Calculated properties

[LDA] YZr₂Ni₃Al₃ (Ima2) (remark: doubtful: it includes the strain energy of another functional's geometry): relative energy E_rel (reference: Amm2 ordering) = -14.68 meV atom⁻¹
[GGA-PBEsol] In₂Ga₂P₃Sb (Cmm2), Imm2 ordered phase: relative energy E_rel (reference: Amm2 ordering) = -2.478 meV atom⁻¹
[PET-OMat-S (machine-learned potential)] BaSrZr₂O₆ (P4/mmm): relative energy E_rel (reference: Amm2 ordering) = 2.073 meV atom⁻¹
[GGA-PBE] BAl₃As₄ (Amm2), Imm2 ordered phase (remark: doubtful: it includes the strain energy of another functional's geometry): relative energy E_rel (reference: Amm2 ordering) = -0.003 meV atom⁻¹